Calculated properties

InGa3BAs5 in #160 / DFT-HSE06 / formation energy: -0.20 eV per atom
BaHfSb2 in #166 / DFT (LDA) / formation energy: -0.77 eV per atom
BaNi3Zn2 in #191 / DFT-HSE06 / formation energy: -0.12 eV per atom
Sc4HfTiCo6 in #139 / DFT-PBEsol / formation energy: -0.38 eV per atom
Mg4SSeTe2 in #160 / PET-OMat-S (machine-learned potential) / formation energy: -1.06 eV per atom
GaAlSb2 in R3m / DFT-PBEsol / formation energy: -0.11 eV per atom
Ta3NbN2 in #156 / DFT-r2SCAN / formation energy: -0.91 eV per atom
rhombohedral LaGaO3 in R-3c / DFT-PBEsol / formation energy: -2.77 eV per atom
In4SiGe3O14 in #166 / MACE-MPA-0 (machine-learned potential) / formation energy: -1.90 eV per atom
Nb5Mo in #123 / PET-MAD-S 1.6 (machine-learned potential) / formation energy: -0.04 eV per atom
Rh3Co in #221 / PET-OMat-S (machine-learned potential) / formation energy: 0.05 eV per atom
V4SiSe8 in #216 / DFT (LDA) (remark: doubtful: it includes the strain energy of another functional's geometry) / formation energy: -0.71 eV per atom
TiTaNb in #107 / DFT (LDA) / formation energy: 0.04 eV per atom
ScNi5 in #65 / DFT-r2SCAN / formation energy: -0.21 eV per atom
BeCd2Se3 in Cc / r²SCAN+D4 (remark: doubtful: it includes the strain energy of another functional's geometry) / formation energy: -0.79 eV per atom
Rb2Ag2TiSe4 in #21 / DFT-HSE06 (remark: doubtful: it includes the strain energy of another functional's geometry) / formation energy: -1.06 eV per atom
Ir6Cu3Mg2Zn in Cmm2 / PET-OMAD-S (machine-learned potential) / formation energy: -0.06 eV per atom
Mg2ZnO3 in #71 / DFT-HSE06 / formation energy: -1.92 eV per atom
In3AlP3As in R3m / optB86b-vdW (remark: doubtful: it includes the strain energy of another functional's geometry) / formation energy: -0.27 eV per atom
TiMnSn2O8 in #71 / DFT-PBEsol / formation energy: -2.03 eV per atom
RbNaLiAs in R3m / DFT-r2SCAN / formation energy: -0.57 eV per atom
HgI2Cl in P1 / SCAN+rVV10 / formation energy: -0.56 eV per atom
TiRh4Zn2Mg in P4/mmm / PET-OMat-S (machine-learned potential) / formation energy: -0.62 eV per atom
In2BiSbSe4Te2 in Cm / DFT-r2SCAN (remark: doubtful: it includes the strain energy of another functional's geometry) / formation energy: -0.45 eV per atom